Simulation summary

At the PBE0-D3(BJ) level, the gas-phase reaction W(NtBu)2(NEtMe)2 → W(NtBu)2(NEtMe) + NEtMe shows a d(W-N) to the leaving ligand in the reactant of 1.961 Å, a Σ(Wiberg-Mayer bond orders) to the leaving ligand of 0.90, a relaxed bond force constant k_relaxed for the bond that dissociates of 374 N/m, a sum of Bader atomic charges over the leaving ligand in the reactant of -0.49 e and an electronic dissociation energy to unrelaxed fragments of 378 kJ mol⁻¹.
According to PBE0-D3(BJ), the gas-phase reaction W(CO)5(py) → W(CO)5 + pyridine (py: pyridine) has a d(W-N) to the leaving ligand in the reactant of 2.276 Å, a Σ(Wiberg-Mayer bond orders) to the leaving ligand of 0.34, a relaxed bond force constant k_relaxed for the bond that dissociates of 130 N/m, a sum of Bader atomic charges over the leaving ligand in the reactant of 0.06 e and an electronic dissociation energy to unrelaxed fragments of 171 kJ mol⁻¹.
According to PBE0-D3(BJ), the gas-phase reaction WCl5(NCO) → WCl5 + NCO has a d(W-N) to the leaving ligand in the reactant of 1.925 Å, a Σ(Wiberg-Mayer bond orders) to the leaving ligand of 0.93, a relaxed bond force constant k_relaxed for the bond that dissociates of 367 N/m, a sum of Bader atomic charges over the leaving ligand in the reactant of -0.45 e and an electronic dissociation energy to unrelaxed fragments of 368 kJ mol⁻¹.
At the PBE0-D3(BJ) level, the gas-phase reaction WF5(NH2) → WF5 + NH2 shows a d(W-N) to the leaving ligand in the reactant of 1.930 Å, a Σ(Wiberg-Mayer bond orders) to the leaving ligand of 1.12, a relaxed bond force constant k_relaxed for the bond that dissociates of 444 N/m, a sum of Bader atomic charges over the leaving ligand in the reactant of -0.34 e and an electronic dissociation energy to unrelaxed fragments of 432 kJ mol⁻¹.
According to PBE0-D3(BJ), the gas-phase reaction WF6(NHMe2) → WF6 + HNMe2 has a d(W-N) to the leaving ligand in the reactant of 2.328 Å, a Σ(Wiberg-Mayer bond orders) to the leaving ligand of 0.43, a relaxed bond force constant k_relaxed for the bond that dissociates of 110 N/m, a sum of Bader atomic charges over the leaving ligand in the reactant of 0.25 e and an electronic dissociation energy to unrelaxed fragments of 183 kJ mol⁻¹.
According to PBE0-D3(BJ), the gas-phase reaction WOF4(NMe3) → WOF4 + NMe3 has a d(W-N) to the leaving ligand in the reactant of 2.500 Å, a Σ(Wiberg-Mayer bond orders) to the leaving ligand of 0.21, a relaxed bond force constant k_relaxed for the bond that dissociates of 74 N/m, a sum of Bader atomic charges over the leaving ligand in the reactant of 0.12 e and an electronic dissociation energy to unrelaxed fragments of 137 kJ mol⁻¹.
According to PBE0-D3(BJ), the gas-phase reaction WF6(NMe3) → WF6 + NMe3 has a d(W-N) to the leaving ligand in the reactant of 2.449 Å, a Σ(Wiberg-Mayer bond orders) to the leaving ligand of 0.37, a relaxed bond force constant k_relaxed for the bond that dissociates of 71 N/m, a sum of Bader atomic charges over the leaving ligand in the reactant of 0.24 e and an electronic dissociation energy to unrelaxed fragments of 167 kJ mol⁻¹.
At the PBE0-D3(BJ) level, the gas-phase reaction WOF4(NCMe) → WOF4 + MeCN (NCMe: acetonitrile) shows a d(W-N) to the leaving ligand in the reactant of 2.426 Å, a Σ(Wiberg-Mayer bond orders) to the leaving ligand of 0.20, a relaxed bond force constant k_relaxed for the bond that dissociates of 61 N/m, a sum of Bader atomic charges over the leaving ligand in the reactant of 0.07 e and an electronic dissociation energy to unrelaxed fragments of 90 kJ mol⁻¹.
According to PBE0-D3(BJ), the gas-phase reaction WOCl4(NH3) → WOCl4 + NH3 has a d(W-N) to the leaving ligand in the reactant of 2.413 Å, a Σ(Wiberg-Mayer bond orders) to the leaving ligand of 0.27, a relaxed bond force constant k_relaxed for the bond that dissociates of 84 N/m, a sum of Bader atomic charges over the leaving ligand in the reactant of 0.09 e and an electronic dissociation energy to unrelaxed fragments of 119 kJ mol⁻¹.